Computed values

[LDA] beta-GaTe, isolated sheet, 2L: ionization energy = 5.15 eV; vs measured: GaTe (C2/m): ionisation energy = 4.95 eV
[optB86b-vdW] tetragonal AgInSe2(110) surface, slab thickness = 13.1 Å: ionization energy = 5.69 eV
[PBE] cubic BP(110) surface, slab thickness = 20.9 Å: ionization energy = 5.49 eV
[HSE06@PBE] rock-salt RbCl [Fm-3m], (001) surface, 16.7 Å film: ionization energy = 7.03 eV
[PBE] SiSn(001) surface [Pmma], H-passivated thin film, t = 18.1 Å: ionization energy = 4.07 eV
[LDA] Sn2GeSe6 [R-3], isolated sheet, 2L: ionization energy = 6.01 eV
[r²SCAN+D3(BJ)-ATM] GeSiP2 [Cm], isolated sheet, 1-layer (remark: doubtful): ionization energy = 5.99 eV
[PBE+rVV10L] alpha-SnO, isolated sheet, 3L: ionization energy = 4.36 eV; vs measured: SnO (P4/nmm): ionisation energy = 4.65 eV (film, p-type, measured in air, photoelectron spectroscopy in air)